Computed values

Task: estimate the PBEsol ΔSCF on r2SCAN+rVV10 geometries result for a surface O atom (bonded to H and Si, and to Hf of the adsorbate; 0.1 Å above the adsorbate-free surface's top heavy atom) beside the adsorbed product of the step B-O-H* + HfCl4 → B-O-HfCl3* + HCl (earlier: BCl3 binds at O-H and loses Cl as HCl, then H2O replaces the grafted group's Cl with OH, releasing HCl (twice)) on α-cristobalite SiO2(101) with 4.9 single silanols per nm² (coverage 0.61 per nm²) (remark: its lab check passed, but had no case like this; the product may have lower forms).
Answer: O 1s core-level binding energy (CLBE, from the surface's pre-adsorption vacuum level, aligned to one measured peak) 539.01 eV and O 1s core-level shift with respect to the substrate line 1.06 eV

Q: What does r²SCAN give for an O atom (bonded to 2 Ga and 1 Zn; 2.19 Å from the defect) at interstitial H (charge -1; as a hydroxyl; nearest metals Ga at 2.4 Å, Ga at 2.5 Å, Zn at 2.8 Å, Ga at 2.9 Å and Ga at 3.1 Å) in amorphous InGaZnO4 (remark: not checked against measurements; a learned potential made the glass; metals trap two of the electrons, and in HSE06 such forms are almost never as stable as charge +1; without the cell's charged background, about 0.2 eV higher per unit of positive charge; with the core hole its sign may differ)?
A: The initial-state O 1s binding energy relative to the average for oxygen in the defect-free film is 0.32 eV and the initial-state ΔBE(O 1s) vs. the same atom without the defect is 0.20 eV.